DFT results

- substitutional Mn on the Si site at the coherent C54 TiSi2(001)/O-terminated α-quartz SiO2(0001) interface, one solute atom per 0.59 nm², matched at 1:1 surface cells, rotated by 0.1°, SiO2 strained by -2.9% and -3.4%, with a the shortest axis and c the longest: PBEsol (remark: not checked against measurements; an idealized interface, with no sites tried inside the SiO2) solute segregation energy to the energetically preferred site from a substitutional site in bulk TiSi2 (negative if bound) -1.54 eV
- substitutional Mg on Ti sites at the (113) twin boundary of C54-TiSi2, one solute per 0.72 nm² of boundary, lattice parameters ordered a < b < c: RPBE (remark: not checked against measurements) solute segregation energy to the energetically preferred site from a substitutional site in bulk TiSi2 (negative if bound) -1.24 eV